Computed values

compound  symmetry  case  method  remark  result
Fe4Co4Ni5  I4/m  -  MEAM (force field)  -  cell volume per atom 11.3 Å3/atom
Fe2Si  P-3m1  Al substituting for Fe (next to 3 Fe and 5 Si), 1 in 24  hybrid DFT (HSE06)  doubtful: it includes the strain energy of another functional's geometry  substitution energy -0.33 eV
YbPdPt4  No. 65  -  SevenNet-0 (machine-learned potential)  -  Voigt–Reuss–Hill shear modulus 51.04 GPa; VRH-averaged elastic modulus E 137.8 GPa; highest phonon frequency at q = 0 for the cell used in the calculation 240.1 cm⁻¹; Voigt-Reuss-Hill Poisson ratio ν_VRH 0.350; v_L (polycrystal) 3.714 km/s; S-wave velocity of the polycrystalline material 1.784 km/s
MgNi5P2(0 1 0) surface  No. 71  12.7 Å thick layer  DFT (r2SCAN)  -  surface energy σ 1.81 J/m^2
Sr3Pt7Au2  C2/m  neutral Pt-on-Au antisite, 36-atom cell  hybrid DFT (HSE06)  -  near-Fermi-level density of states (DOS, window half-width ≈ 0.4 eV) 0.420 states/eV per atom
AgSnMnTe3(1 0 0) surface  No. 11  15.1 Å thick layer  hybrid DFT (HSE06)  doubtful: it includes the strain energy of another functional's geometry  surface energy σ 0.18 J/m^2
MgZn5Ge3O12  No. 1  -  SevenNet-l3i5 (machine-learned potential)  -  cell volume per atom 13.9 Å3/atom
kesterite-type Cu2ZnGeS4  -  As_Ge, site fraction 1/4  vdW-DF2  doubtful: it includes the strain energy of another functional's geometry  substitution energy 1.17 eV
ordered Hf0.5Zr0.5NbSi(1 0 0) surface  No. 107  3.8 Å thick layer  r²SCAN+SOC  doubtful: it includes the strain energy of another functional's geometry  surface energy σ 2.44 J/m^2
Ga8S8TeSe3  Pmm2  -  hybrid DFT (HSE06)  -  formation energy referenced to the I41md phases of Ga2S2Te and Ga2S2Se 2.002 meV/atom
Be3HgZn2Te6  No. 156  P_Te (next to 3 Be and 1 Zn), site fraction 1/18  PET-OMAD-S (machine-learned potential)  -  substitution energy 0.97 eV
SnPt4S10  P-1  Rh substituting for Pt (site 2 of 2), 1 in 8  DFT (r2SCAN)  doubtful: it includes the strain energy of another functional's geometry  substitution energy 0.43 eV